Simulation summary

Crystal	Symmetry	Theory	Computed band gap less the depth of the self-trapped hole's level [eV]
cuprous tetrachloroaluminate (CuAlCl4)	P-42c, #112	derived from HSE06, and from the study of self-trapping (r2SCAN+rVV10, with the carrier's self-interaction removed)	4.05
Cl4Cs2Ge	Fmm2, #42	derived from HSE06, and from the study of self-trapping (r2SCAN+rVV10, with the carrier's self-interaction removed)	1.63
La8Li2O25Si6	P3, #143	derived from HSE06, and from the study of self-trapping (r2SCAN, with the carrier's self-interaction removed)	3.04
AuNaO8S2	P21/c, #14	derived from HSE06, and from the study of self-trapping (r2SCAN, with the carrier's self-interaction removed)	1.92
strontium calcium vanadium oxide (Sr2Ca3V3O13)	P-6, #174	derived from HSE06, and from the study of self-trapping (r2SCAN+rVV10, with the carrier's self-interaction removed)	1.60
ZnWO4	P2/c	derived from HSE06, and from the study of self-trapping (r2SCAN+rVV10, with the carrier's self-interaction removed)	2.99
cesium lithium copper chloride (Cs3LiCuCl5)	Pnma, #62	derived from HSE06, and from the study of self-trapping (r2SCAN+rVV10, with the carrier's self-interaction removed)	3.22
vacancy-ordered double perovskite Cs2TeCl6	Fm-3m	derived from HSE06, and from the study of self-trapping (r2SCAN, with the carrier's self-interaction removed)	2.02
Li2La8Si6O24(O2)	P3	derived from HSE06, and from the study of self-trapping (r2SCAN, with the carrier's self-interaction removed)	1.80
ordered Cs0.5K1.5SnCl4	P1, #1	derived from HSE06, and from the study of self-trapping (r2SCAN+rVV10, with the carrier's self-interaction removed)	1.90
NaO4SbSr	P21/c, #14	derived from HSE06, and from the study of self-trapping (r2SCAN, with the carrier's self-interaction removed)	2.13
Ge3Na3O14Si2Ta	P1, #1	derived from HSE06, and from the study of self-trapping (r2SCAN, with the carrier's self-interaction removed)	3.04
aluminium dichloride (AlCl2)	Pnna, #52	derived from HSE06, and from the study of self-trapping (r2SCAN+rVV10, with the carrier's self-interaction removed)	1.05
rubidium lithium cerium oxide (RbLiCeO3)	Cmcm, #63	derived from HSE06, and from the study of self-trapping (r2SCAN, with the carrier's self-interaction removed)	3.06
Na3SbO3	I-43m	derived from HSE06, and from the study of self-trapping (r2SCAN, with the carrier's self-interaction removed)	3.00
ordered Rb0.5Li0.5O	C2/m, #12	derived from HSE06, and from the study of self-trapping (r2SCAN, with the carrier's self-interaction removed)	2.03
rubidium hydroxide (RbOH)	Cmc21, #36	derived from HSE06, and from the study of self-trapping (r2SCAN, with the carrier's self-interaction removed)	2.15
Ba5Nb2O17Rb3TiV	P1, #1	derived from HSE06, and from the study of self-trapping (r2SCAN, with the carrier's self-interaction removed)	2.23
Na6O9S2	Fm-3m, #225	derived from HSE06, and from the study of self-trapping (r2SCAN, with the carrier's self-interaction removed)	2.78
CaF6Ge	R-3, #148	derived from HSE06, and from the study of self-trapping (r2SCAN, with the carrier's self-interaction removed)	4.21
C12K23N24Tl	Cm, #8	derived from HSE06, and from the study of self-trapping (r2SCAN, with the carrier's self-interaction removed)	2.92
BrClCs2F4Te	C2/c, #15	derived from HSE06, and from the study of self-trapping (r2SCAN, with the carrier's self-interaction removed)	1.57